{"formula": "Mg2Y3 intermetallic", "sg": "P4/mmm", "case": "neutral native Y interstitial, 40-atom supercell, Y-rich conditions", "xc": "DFT-LDA", "remark": "doubtful: it includes the strain energy of another functional's geometry", "formation energy [eV]": 1.65}
{"formula": "Sn3PtS6Te2", "sg": "Cm", "case": "neutral S vacancy (site 1 of 4), 24-atom cell, from the pure elements", "xc": "r²SCAN", "formation energy [eV]": 1.85}
{"formula": "Sc6Te2Se", "sg": "C2/m", "case": "neutral Sc vacancy (next to 2 Se), 27-atom cell, from the pure elements", "xc": "rev-vdW-DF2", "remark": "doubtful: it includes the strain energy of another functional's geometry", "formation energy [eV]": 0.88}
{"formula": "Ti3Pt3GeSi2", "sg": "Imm2", "case": "neutral Ti vacancy (site 1 of 2), 36-atom supercell, elemental reference states", "xc": "r2SCAN+rVV10", "formation energy [eV]": 4.76}
{"formula": "In5Ga2PSb6", "sg": "Cm", "case": "neutral Ga vacancy (site 1 of 2), 42-atom supercell, elemental reference states", "xc": "SevenNet-0 (machine-learned potential)", "formation energy [eV]": 1.36}
{"formula": "CsRbLi2Se2 (cesium rubidium lithium selenide)", "sg": "P4mm", "case": "neutral Cs vacancy, 48-atom supercell, elemental reference states", "xc": "GGA-PBEsol", "formation energy [eV]": 2.62}
{"formula": "Ca6RuO8 (calcium ruthenium oxide)", "sg": "I4/mmm", "case": "neutral O vacancy (5-fold site), 30-atom supercell, elemental reference states", "xc": "r²SCAN", "remark": "doubtful: the reference from which the result counts may be unsound", "formation energy [eV]": 4.67}
{"formula": "MgCdSSe", "sg": "Cm", "case": "neutral O interstitial, 36-atom cell, from the pure elements", "xc": "PBEsol+D3(BJ)", "remark": "doubtful: it includes the strain energy of another functional's geometry", "formation energy [eV]": -1.01}
{"formula": "TiPt4S3Se7", "sg": "P3m1", "case": "neutral Se antisite on the Pt site (site 1 of 4), 45-atom supercell, elemental reference states", "xc": "N12", "remark": "doubtful: it includes the strain energy of another functional's geometry", "formation energy [eV]": 1.64}
{"formula": "Sn2GeSi", "sg": "P-6m2", "case": "neutral Sn vacancy (next to 3 Ge and 1 Sn), 32-atom cell, from the pure elements", "xc": "PET-OMat-S (machine-learned potential)", "formation energy [eV]": 2.13}
{"formula": "Sr8ZnBi5 intermetallic", "sg": "I-4", "case": "neutral native Sr interstitial, 28-atom supercell, elemental reference states", "xc": "PET-OMAD-S (machine-learned potential)", "remark": "doubtful: a label or description may not fit the structure that was computed", "formation energy [eV]": 1.07}
{"formula": "Pt2PdCu3 intermetallic", "sg": "P4/mmm", "case": "neutral Pd antisite on the Cu site (next to 4 Cu and 8 Pt), 54-atom supercell, elemental reference states", "xc": "GGA-PBEsol", "formation energy [eV]": 0.30}
{"formula": "Ta3ReSe8 (tantalum rhenium selenide)", "sg": "Imm2", "case": "neutral Se vacancy (site 3 of 4), 24-atom supercell, elemental reference states", "xc": "PET-OMat-S (machine-learned potential)", "remark": "doubtful: it includes the strain energy of another functional's geometry", "formation energy [eV]": 2.63}
{"formula": "SnSi3 (tin silicide)", "sg": "Pmmn", "case": "neutral Sn vacancy, 32-atom supercell, Sn-rich conditions", "xc": "HSE", "remark": "doubtful: it includes the strain energy of another functional's geometry", "formation energy [eV]": 3.76}
{"formula": "SrTe2 (strontium telluride)", "sg": "I4/mcm", "case": "neutral interstitial Li atom, 48-atom supercell, Te-rich conditions", "xc": "PET-MAD-S 1.6 (machine-learned potential)", "formation energy [eV]": -0.85}
{"formula": "PdCuP2O7", "sg": "C2", "case": "neutral O vacancy (site 4 of 4), 33-atom cell, from the pure elements", "xc": "vdW-DF-cx", "remark": "not the ground state; doubtful: it includes the strain energy of another functional's geometry", "formation energy [eV]": 2.74}